compound & symmetry & system & functional & remark & result \\
\hline
ReTe₂ & P-1, #2 & 2D sheet, thickness 1 layer & HSE12 & - & calculated band gap 1.7 eV \\
NbSe₄ & C2/c, #15 & Bi replacing Nb, 1 in every 6 substituted & HISS & - & density of states N(E) averaged over approximately E_F ± 0.4 eV 0.178 states/eV per atom \\
Ba₂TiFeO₆ & Fm-3m, #225 & neutral vacancy on the Fe sublattice, supercell of 40 atoms & DFT (r2SCAN) & doubtful & near-E_F spin polarization 47.60 %; net spin magnetic moment per cell 8 μB \\
Ni₅Al₂Ge & C2/m, #12 & Ga replacing Ge, 1 in every 4 substituted & DFT (PBEsol) & - & density of states N(E) averaged over approximately E_F ± 0.4 eV 0.604 states/eV per atom \\
Nb₂Rh₉Zn & P4/mmm, #123 & neutral vacancy on the Rh sublattice (site 1 of 4), 48-site supercell, all Δμ = 0 relative to the elemental phases & r2SCAN+SOC & doubtful: it includes the strain energy of another functional's geometry & formation enthalpy 2.1 eV \\
Mg₄Y₃Cu₂ & - & (001)-oriented film, approximately 8 Å thick, indexed in the ordered unit cell, with La on the outermost Y sites & WC & doubtful & density of states N(E) averaged over approximately E_F ± 0.2 eV 0.688 states/eV per atom \\
ScHf₃Zn₈ & P3m1, #156 & neutral vacancy on the Zn sublattice (site 4 of 4), supercell of 36 atoms & hybrid DFT (HSE06) & - & density of states N(E) averaged over approximately E_F ± 0.4 eV 0.665 states/eV per atom \\
ordered AgAlS₀.₅Se₁.₅ (100) & C2, #5 & 5.4 Å thick layer & DFT (r2SCAN) & - & surface energy σ 0.8 J/m2 \\
Cu₂GeS₃ & Cmc2₁, #36 & In replacing Ge, 1 in every 6 substituted & DFT (r2SCAN) & - & unit-cell parameter a 11.16 Å; unit cell dimension b 6.451 Å; cell length c 6.191 Å; ⟨d_NN⟩ (dopant site, 4-fold coordination) 2.458 Å; per-atom volume change ΔV/V_0 1.497 % \\
In3GaP2Sb2 & R3m & - & DFT (PBEsol) & - & bulk modulus K 55 GPa \\
Ba2Fe2OS2F2 & I4/mmm & neutral S vacancy, 36-atom cell & hybrid DFT (HSE06) & doubtful: the run may have ended in a false, metastable or unconverged electronic or spin state & density of states N(E) averaged over approximately E_F ± 0.4 eV 0.064 states/eV per atom; near-E_F spin polarization -100 % \\
PdNiGe2 & P21/m & - & hybrid DFT (HSE06) & - & density of states N(E) averaged over approximately E_F ± 0.2 eV 0.255 states/eV per atom \\